Calculated properties

formula; symmetry; system; theory; remark; result
amorphous SiO2 with 4.1 OH per nm²; -; "reaction [C2HN3]H* + RuO4 → [C2HN3]ORuO2(OH)* at a full inhibitor layer of 1,2,4-triazole (bound by triazole + OH* → C2H2N3* + H2O; 3.4 per nm²), 1.45 nm² cell"; r2SCAN+rVV10; "one patch of a glass that a learned potential made; the slab has a lower form"; "reacting H–O bond distance at the saddle point 1.52 Å; reacting C–O bond distance at the saddle point 1.68 Å; reacting C–H bond distance at the saddle point 1.18 Å"
interstitial H in non-crystalline InGaZnO4; -; mean over 3 sites with 1 Ga + 1 Zn around the site; HSE; "a learned potential made the glass; not checked against measurements; in r2SCAN it would probably ionise first at some sites; a larger cell would probably lower r2SCAN's barrier at most sites"; easiest single-hop barrier for conversion of metal-bound hydrogen to hydroxyl, charge state -1 1.49 eV
a single Mo adatom on Ru(0001) under 1.5% of biaxial compression; -; -; r2SCAN+rVV10; not checked against measurements; Ea for hopping along the fast-diffusion direction 0.590 eV
monoclinic HfO2; #14; Na_Hf, charge -3, no free-carrier scattering, 1e20 defects/cm³, averaged over directions; r2SCAN + T-matrix and Boltzmann transport; "this method missed its lab check on dopants that give free carriers; the defect's scattering is probably a little low; the host's anharmonic force constants fit less well than usual"; "lattice thermal conductivity (T = 300 K, boundary mean free path Λb = 20 nm) 4.54 W/m-K; lattice thermal conductivity (T = 300 K, boundary mean free path Λb = 100 nm) 6.70 W/m-K; lattice thermal conductivity (T = 300 K, boundary mean free path Λb = 1000 nm) 9.18 W/m-K"
Al(CH3)I* fragmentation step giving AlI* + CH3* on an Mo(111) slab; -; -; rev-vdW-DF2; this method missed its lab check; activation barrier relative to the adsorbed reactant 0.37 eV
dissociation of adsorbed IrCl into adsorbed Ir and Cl on Ir(111) with 9.7 preadsorbed O atoms per nm²; -; 1.03 nm² cell; r2SCAN+rVV10//rev-vdW-DF2; "the same calculation in rev-vdW-DF2 missed its lab check on clean surfaces' barriers; the barrier may be too high, as the path starts above the reactants' lowest state; the saddle has no imaginary mode on a rigid slab; the layer rearranges into a higher form than its reference, and a lower one may exist; the search may have missed a lower arrangement of the layer"; transition-state energy relative to that on the clean surface, both referenced to the gas phase 1.44 eV